Calculations on a C atom (bonded to 3 H and N; C-N 1.46 Å) of intact adsorbed Sn(NMe2)4 on bare ($\bar{1}$11) surface of monoclinic HfO$_2$ (adsorbate coverage of 0.76 per nm²) with HSE06 ΔSCF on r2SCAN+rVV10 geometries (remark: not checked against measurements) yield a C 1s BE shift vs. C bonded to 3 H and N in Sn(NMe2)4(g) of -0.09 eV.
Calculations on Si–Si cleavage through H$_3$PO$_4$-assisted water attack on Si(SiH$_3$)$_3$-SiH$_3$ (a molecular model of silicon) in aqueous solution (microsolvated by 3 extra waters, 1 mol/L etchant, associative route) with PBE0-D3(BJ)/SMD//B3LYP-D4 (remark: this method missed its lab check; the change with temperature is unreliable) yield a decadic logarithm of the Eyring–Polanyi rate per bond in s⁻¹ at 80 °C with etchant at 1 mol dm⁻³ of -13.1 and a decadic logarithm of the Eyring–Polanyi rate per bond in s⁻¹ at 160 °C with etchant at 1 mol dm⁻³ of -10.0.
With RPBE//r2SCAN+rVV10, we obtain for the reaction B-N-H* + Ti(NMe2)4 → B-N-Ti(NMe2)3* + HNMe2 (next cycle's ligand exchange; following N-H* + BCl3 → N-BCl2* + HCl and then N-BCl2* + NH3 → N-BCl(NH2)* + HCl and then N-BCl(NH2)* + NH3 → N-B(NH2)2* + HCl; the grafted B is bonded to one NH of the surface) on β-Si$_3$N$_4$(0001) with respective NH$_2$ and NH surface densities of 6.0 and 6.0 nm⁻² (calculated in a cell of 1.50 square nanometers) (remark: not checked against measurements) an adsorption energy prior to reaction (negative values indicate binding) of 0.43 eV, an overall reaction energy ΔE (isolated reactants → isolated products) of 0.28 eV, a reaction energy from isolated reactants to adsorbed products (before desorption) of 0.54 eV and a desorption energy E$_{des}$ of the gaseous product of -0.26 eV.
Calculations on an O atom (neighbours Ga at 1.84 Å (which has 4 O), Ga at 1.85 Å (4 O), Ga at 2.13 Å (5 O)) in Ga$_2$O$_3$ in the amorphous state (no defects, quench #7, broadening = 1 eV, energy calibrated to expt. ZnO peak) with r2SCAN with half a core hole (remark: such values missed their lab check; a learned potential made the glass) yield an onset energy of the oxygen K-edge NEXAFS spectrum at the 0.25 Mb level of 532.64 eV, a center of mass of the O K-edge XAS spectrum between 528 and 548 eV of 539.20 eV, a photon energy of the 1st of 4 absorption maxima at the oxygen K edge of 534.6 eV, a hν at the 2nd of 4 O K-edge absorption maxima of 538.3 eV, a hν at O K-edge XAS peak 3 of 4 of 540.3 eV and an energy of the 4th of 4 peaks in the oxygen K-edge X-ray absorption spectrum of 543.4 eV.
Calculations on the complex formed by a native oxygen interstitial and substitutional zirconium on the yttrium site in cubic yttrium oxide (charge -2, C1 symmetry, atom: the defect's O, with 1 Zr, 3 Y and 6 O as neighbours) with DFT (r2SCAN) yield a maximum eigenvalue of the atom's 3×3 on-site Hessian block (all other atoms frozen) of 17.9 eV/Å², an on-site force constant along the intermediate principal axis (all other atoms fixed) of 14.8 eV/Å² and a smallest eigenvalue of the on-site force-constant matrix with all other atoms held fixed of 10.3 eV/Å².
Calculations on the complex formed by a native carbon interstitial and a substitutional silicon impurity in cubic diamond (carbon) (charge +1, C1 but nearly Cs symmetry, local vibrational mode: the 3rd highest of 3, mostly of atoms other than the defect's C) with PBEsol at r2SCAN's lattice yield an ω$_{harm}$ of 1448 1/cm.
With DFT (LDA), we obtain for rutile TiO$_2$ with 1 Ti replaced by Lu and 1 interstitial hydrogen in a supercell of 16 formula units (lowest in energy of the arrangements tried, relaxed to σ$_{ij}$ = 0, P1 space group, indexed on the ideal rutile cell with a ≤ b) (remark: not checked against measurements; the rutile cell can't hold a distortion that may lower it; undoped rutile TiO2 comes out much too soft; includes local shifts around the defects) an average Ti polar off-centering along a of 0.016 Å, a b component of the average Ti polar displacement of 0.009 Å and an average Ti polar off-centering along c of 0.015 Å.
Calculations on the reaction Ti(NMe2)4 → Ti(NMe2)3* + NMe2* (dissociative adsorption) on bare InAs(110) facet (cell cross-section 1.57 nm² parallel to the surface) with r2SCAN+rVV10 (remark: the saddle covers only a later part of the step) yield a TS distance between the Ti and As atoms that become bonded of 2.66 Å, a TS distance between the N and In atoms that become bonded of 2.14 Å, a TS bond length of the Ti–N bond that is cleaved of 3.06 Å and a minimum possible magnitude of the imaginary frequency at the saddle point of 35 1/cm.